DFT results

amorphous InGaZnO4 (cooled at 3 K/ps), O atom (bonded to 1 In, 1 Ga and 2 Zn; 2.76 Å from the defect) at an O vacancy (charge +2; the missing O was bonded to 1 In, 1 Ga and 2 Zn; nearest metals Zn at 2.1 Å, Zn at 2.3 Å, In at 2.5 Å, Zn at 3.0 Å and Ga at 3.1 Å); HSE06 on r²SCAN geometries (remark: such values missed their lab check; a learned potential made the glass; includes a lasting rearrangement of the glass); nuclear quadrupole coupling constant C_Q of ¹⁷O: -2.37 MHz